Calculated properties

- Hf2Pt2SSe7 [P3m1]: r2SCAN+rVV10 (remark: doubtful: it includes the strain energy of another functional's geometry) formation energy per atom -1.04 eV atom⁻¹
- PbGe10C3 [Imm2]: r²SCAN formation energy per atom 0.69 eV atom⁻¹
- Li2ZnSiTe4 [I-4]: PET-OMat-S+D3(BJ) (machine-learned potential) formation energy per atom -0.50 eV atom⁻¹
- AuBiO2 [P63/mmc]: MACE-MPA-0 (machine-learned potential) formation energy per atom -0.83 eV atom⁻¹
- Cr4WC4N [R-3m]: SevenNet-0 (machine-learned potential) formation energy per atom -0.04 eV atom⁻¹
- C2N2S [Cmce]: r2SCAN+D4 formation energy per atom 0.59 eV atom⁻¹
- SrZn2Sn2 [P21/m]: r2SCAN+SOC formation energy per atom -0.40 eV atom⁻¹
- WNi4 [I4/m]: OFR2 formation energy per atom -0.11 eV atom⁻¹
- Ba2SrCaS4 [P-1]: GGA-PBEsol formation energy per atom -2.12 eV atom⁻¹
- LaSc3Se6 [Imm2]: SCAN (remark: doubtful: it includes the strain energy of another functional's geometry) formation energy per atom -1.88 eV atom⁻¹
- Au3PSSe3 [Cm]: r²SCAN formation energy per atom 0.00 eV atom⁻¹
- potassium hydrogen selenite (KHSeO3) [P-1]: TM (remark: doubtful: it includes the strain energy of another functional's geometry) formation energy per atom -1.26 eV atom⁻¹ [expt.: KHSeO3 (phase not stated): formation enthalpy = -773.49 kJ/mol, or -1.3361 eV/atom (polycrystal, 298.15 K, solution calorimetry)]